Q: What does DFT-PBEsol give for a neutral V_Hg center in rhombohedral BaHgO2 in R-3m (28-atom supercell)?
A: The mean outward shift of the defect site's first shell of neighbours is 0.182 Å and the largest shift of a host atom is 0.182 Å.

Q: What does DFT-PBEsol give for a neutral Na vacancy (11-fold site) in Na6GeSe in P-6m2 (24-atom cell)?
A: The mean outward shift of the defect site's first shell of neighbours is -0.281 Å and the largest shift of a host atom is 0.942 Å.

Q: What does DFT-PBEsol give for a neutral Ca-on-Mg antisite in CaMgO4 in P21/c (24-atom cell)?
A: The mean outward shift of the defect site's first shell of neighbours is 0.153 Å and the largest shift of a host atom is 0.169 Å.

Q: What does DFT-PBEsol give for a neutral Si_Be center (site 2 of 2) in tetragonal ordered BeGe0.5Si0.5As2 in I-4 (40-atom supercell)?
A: The mean outward shift of the defect site's first shell of neighbours is 0.124 Å and the largest shift of a host atom is 0.125 Å.

Q: What does DFT-PBE give for a neutral C vacancy in Zr4CN3 in Pmmm (32-atom cell)?
A: The mean outward shift of the defect site's first shell of neighbours is 0.094 Å and the largest shift of a host atom is 0.104 Å.

Q: What does DFT-PBEsol give for a neutral Y_Nb center in monoclinic YNbO4 in P2/c (24-atom supercell)?
A: The mean outward shift of the defect site's first shell of neighbours is 0.247 Å and the largest shift of a host atom is 0.348 Å.

Q: What does DFT (r2SCAN) give for a neutral W_Nb center in trigonal NbW2Mo2C5 in P3m1 (40-atom supercell)?
A: The mean outward shift of the defect site's first shell of neighbours is -0.036 Å and the largest shift of a host atom is 0.038 Å.

Task: estimate the DFT-PBEsol result for a neutral V_Sb center (site 5 of 7) in triclinic ordered InP0.125Sb0.875 in P1 (32-atom supercell).
Answer: mean outward shift of the defect site's first shell of neighbours -0.285 Å and largest shift of a host atom 1.264 Å

Q: What does DFT-PBEsol give for a neutral V_Ge center in cubic Mn3Ge in Pm-3m (32-atom supercell)?
A: The mean outward shift of the defect site's first shell of neighbours is -0.074 Å and the largest shift of a host atom is 0.074 Å.

Task: estimate the DFT-PBEsol result for a neutral P-on-Ga antisite in In3GaP3As in R3m (32-atom cell).
Answer: mean outward shift of the defect site's first shell of neighbours -0.044 Å and largest shift of a host atom 0.195 Å

Task: estimate the DFT (r2SCAN) result for a neutral V_Sc center in half-Heusler ScNiSb in F-43m (24-atom supercell).
Answer: mean outward shift of the defect site's first shell of neighbours 0.018 Å and largest shift of a host atom 0.046 Å

Q: What does DFT-PBE give for a neutral V_O center (site 2 of 4) in monoclinic ordered Cd0.5Zn0.5WO4 in P2 (24-atom supercell)?
A: The mean outward shift of the defect site's first shell of neighbours is -0.232 Å and the largest shift of a host atom is 0.906 Å.

Q: What does DFT-PBEsol give for a neutral V_N center (site 4 of 8) in monoclinic GeSi2N4 in Pm (28-atom supercell)?
A: The mean outward shift of the defect site's first shell of neighbours is -0.130 Å and the largest shift of a host atom is 0.162 Å.

Q: What does DFT-PBE give for a neutral P_In center in trigonal ordered In0.5Ga0.5P0.5Sb0.5 in P3m1 (36-atom supercell, -2.4% in-plane biaxial strain, (0001)-oriented in the ordered crystal's frame)?
A: The mean outward shift of the defect site's first shell of neighbours is -0.138 Å and the largest shift of a host atom is 0.276 Å.

Q: What does DFT-PBEsol give for a neutral V_Ti center in orthorhombic TiPdSi2 in Pmc21 (32-atom supercell)?
A: The mean outward shift of the defect site's first shell of neighbours is -0.078 Å and the largest shift of a host atom is 0.132 Å.

Q: What does r2SCAN+D3(BJ) give for a neutral S vacancy (site 3 of 4) in NbW3S8 in Pmm2 (24-atom cell)?
A: The mean outward shift of the defect site's first shell of neighbours is -0.087 Å and the largest shift of a host atom is 0.140 Å.

Q: What does DFT (r2SCAN) give for a neutral Sn_Se center (site 3 of 3) in orthorhombic Ca3SnSe4 in Pmmm (32-atom supercell)?
A: The mean outward shift of the defect site's first shell of neighbours is 0.085 Å and the largest shift of a host atom is 0.137 Å.

Q: What does DFT-PBEsol give for a neutral V_Li center (site 4 of 4) in monoclinic Li4Co3OF8 in Cm (48-atom supercell)?
A: The mean outward shift of the defect site's first shell of neighbours is 0.113 Å and the largest shift of a host atom is 0.222 Å.

Q: What does DFT-PBE give for a neutral V_O center in rhombohedral CdFeO2 in R-3m (28-atom supercell)?
A: The mean outward shift of the defect site's first shell of neighbours is -0.273 Å and the largest shift of a host atom is 0.281 Å.

Task: estimate the DFT-PBEsol result for a neutral V_Mn center (12-fold site) in tetragonal Mn2As in P4/nmm (24-atom supercell).
Answer: mean outward shift of the defect site's first shell of neighbours -0.024 Å and largest shift of a host atom 0.089 Å

Task: estimate the DFT-PBE result for a neutral V_Pt center in orthorhombic RuPt2 in Immm (27-atom supercell).
Answer: mean outward shift of the defect site's first shell of neighbours -0.070 Å and largest shift of a host atom 0.118 Å

Task: estimate the DFT-PBEsol result for a neutral V_Ru center in tetragonal RuCuAg in I4mm (27-atom supercell).
Answer: mean outward shift of the defect site's first shell of neighbours -0.024 Å and largest shift of a host atom 0.146 Å

Task: estimate the DFT-PBEsol result for a neutral V_Si center (site 3 of 4) in trigonal ordered Si0.5Ge0.5 in P3m1 (32-atom supercell).
Answer: mean outward shift of the defect site's first shell of neighbours -0.204 Å and largest shift of a host atom 0.423 Å

Q: What does DFT-PBEsol give for a neutral Zr_Ti center (site 1 of 2) in monoclinic ordered Zr0.25Ti0.75MoSi2 in C2 (32-atom supercell) (remark: doubtful: the result may have an error that comes from the set-up or the analysis)?
A: The mean outward shift of the defect site's first shell of neighbours is 0.040 Å.

Task: estimate the DFT-PBEsol result for a neutral V_Al center (site 1 of 4) in orthorhombic TiTaAl4 in Imma (24-atom supercell).
Answer: mean outward shift of the defect site's first shell of neighbours -0.049 Å and largest shift of a host atom 0.138 Å

Q: What does DFT-PBEsol give for a neutral Vac_O center (next to 1 Nb and 2 V) in orthorhombic VNbO4 in Imm2 (24-atom supercell)?
A: The mean outward shift of the defect site's first shell of neighbours is 0.003 Å and the largest shift of a host atom is 0.120 Å.

Q: What does DFT-PBEsol give for a neutral Sb_Co center in half-Heusler ZrCoSb (24-atom supercell)?
A: The mean outward shift of the defect site's first shell of neighbours is 0.236 Å and the largest shift of a host atom is 0.266 Å.

Q: What does r2SCAN+D3(BJ) give for a neutral S-on-Mo antisite (site 1 of 2) in WMo2ReS8 in Pmm2 (24-atom cell)?
A: The mean outward shift of the defect site's first shell of neighbours is 0.034 Å and the largest shift of a host atom is 0.121 Å.

Task: estimate the DFT (LDA) result for a neutral Bi vacancy in BiCuSeO in P4/nmm (32-atom cell).
Answer: mean outward shift of the defect site's first shell of neighbours 0.173 Å and largest shift of a host atom 0.175 Å

Task: estimate the DFT-PBE result for a neutral V_N center (next to 1 Ge and 3 Si) in rhombohedral ordered Sn0.5Ge0.5Si2N4 in R3m (28-atom supercell).
Answer: mean outward shift of the defect site's first shell of neighbours 0.039 Å and largest shift of a host atom 0.093 Å

Q: What does DFT (r2SCAN) give for a neutral N vacancy (site 1 of 3) in Sc3InN4 in Pmmm (32-atom cell)?
A: The mean outward shift of the defect site's first shell of neighbours is 0.083 Å and the largest shift of a host atom is 0.089 Å.

Task: estimate the DFT (r2SCAN) result for a neutral S_Se center in rhombohedral ordered ZnS0.5Se0.5 in R3m (28-atom supercell).
Answer: mean outward shift of the defect site's first shell of neighbours -0.085 Å and largest shift of a host atom 0.095 Å